PBEsol on r²SCAN geometries gives W on Au's site in AuAl2 (Fm-3m) (remark: not checked against measurements) a dissolution energy of W with elemental bulk W and Au as reference states of 3.69 eV.
hybrid DFT (HSE06) predicts that a Co substitutional on Si (Co_Si) in zinc blende SiGe (F-43m, #216) (an ordered alloy, charge -2, spin 3/2, about Td symmetry, nucleus: Si with 4 Ge at 2.39 to 2.41 Å, 3.92 Å from the atom with the most spin, mean of 12 alike) (remark: rough, as it's sensitive to the k-mesh; the isotropic part lacks core polarization) has a smallest-magnitude principal value of the ²⁹Si hyperfine tensor of -5.03 MHz, an intermediate-magnitude principal value of the ²⁹Si hyperfine tensor of -5.04 MHz and a largest-magnitude principal value of the ²⁹Si hyperfine tensor of -6.66 MHz.
r²SCAN+rVV10 predicts that a Cl atom (in Cl2OS; bonded to S; Cl-S 2.06 Å) of reacted SOCl2 (turned into CH3Cl2OS (with CH3 from the slab, on Si)) on α-cristobalite SiO2(101) with 2.4 OSiMe3 and 2.4 OH per nm² (coverage 0.61 per nm²) (remark: one of several forms of this termination; other products may be lower) has a vertical distance above the highest heavy atom of the adsorbate-free surface of -0.4 angstrom.
DFT (r2SCAN) predicts that an O atom (bonded to 2 Ga and 1 Zn; 3.45 Å from the defect) at an O vacancy holding one H (charge +1; as H on metal; the missing O was bonded to 2 Ga and 1 Zn; nearest metals Ga at 1.8 Å, Ga at 2.2 Å, Zn at 2.4 Å, Ga at 2.9 Å and Ga at 3.1 Å) in amorphous Ga-Zn oxide (Ga:Zn = 5:1) (remark: such values missed their lab check; a learned potential made the glass) has a ¹⁷O quadrupolar coupling constant C_Q of -5.37 MHz and a quadrupolar asymmetry of 0.76.
DFT (r2SCAN) predicts that a Ga atom (bonded to 4 O at 1.77 to 1.89 Å) in amorphous indium-gallium oxide (1:2 In:Ga) (defect-free quenched configuration #5) (remark: such values missed their lab check; a learned potential made the glass; the sign means little, as η is near 1) has a NQCC C_Q for Ga-71 of -21.9 MHz and a quadrupolar asymmetry of 0.91.
DFT (r2SCAN) predicts that the Ga recoil in InGaAs2 (single 17.2 eV PKA trajectory in CuAu-ordered zinc blende, 144-atom cell, T = 0 K, struck atom bonded to 4 As, kicked about 3° off [100] and 51° from the nearest bond, line passing 1.9 Å from the As atom 4.5 Å ahead) (remark: not checked against measurements) has a trajectory's peak potential energy above that of the defect-free crystal of 13.73 eV.
B3LYP-D4/C-PCM gives TS-2 of aqueous OH⁻ attack, with N(CH3)4⁺, cleaving the Si–N bond in Si(CH3)3-NHSiH3, a SiCN cluster model (3 further explicit waters, etchant at 1 mol/L, its parts already together, associative path; at this point: Si-N breaks and H transfer) a Si(central)–N(leaving) bond length of 2.144 angstrom and an imaginary frequency magnitude of 1104 cm^-1.
LAK on r²SCAN geometries predicts that an O atom (bonded to 2 In and 2 Zn; 3.71 Å from the defect) at interstitial H (charge -1; as a hydroxyl; nearest metals Zn at 2.5 Å, Zn at 2.6 Å, Zn at 2.7 Å, Zn at 2.7 Å and In at 2.9 Å) in amorphous indium-zinc oxide (1:3 In:Zn) (remark: such values missed their lab check; a learned potential made the glass; it may ionize in a larger cell; metals trap two of the electrons, and in HSE06 such forms are almost never as stable as charge +1; includes a lasting rearrangement of the glass) has a ¹⁷O quadrupolar coupling constant C_Q of -2.32 MHz.